Computed values

Q: What does r2SCAN meta-GGA give for Gd2RuO5 (Pnma)?
A: The ρ is 7.29 g/cc, the E$_{compound}$ − E$_{competing}$ phases is 154 meV per atom and the cohesive energy per atom is 6.24 eV/atom.

Q: What does r2SCAN meta-GGA give for Co$_{2}$GaB (C2/m)?
A: The ρ is 8.34 g/cc, the E$_{compound}$ − E$_{competing}$ phases is 68 meV per atom, the cohesive energy per atom is 4.79 eV/atom and the total DOS at the Fermi energy is 0.35 per eV per atom.

Task: estimate the r2SCAN+DMFT at 600 K with a fixed double counting, paramagnetic result for Er4MgMn (F-43m) (double counting: fixed, bands: r2scan, kelvin: 600) (remark: 4f levels left out; 4f moments left out).
Answer: DMFT gap in the paramagnetic phase 0.0 eV, largest long-lived local moment of the paramagnet along a single axis from dynamical mean-field theory 2.18 μB and largest equal-time local moment ⟨m_z²⟩^(1/2) from dynamical mean-field theory (DMFT) 2.78 μB

Task: estimate the AFQMC on the volume (with the RPA's size correction and r2SCAN+rVV10's curve) result for Cs$_{4}$SnTe$_{4}$ (I-42m).
Answer: equilibrium volume V$_{0}$ from auxiliary-field QMC 49.54 A^3/atom and AFQMC bulk modulus 14 GPa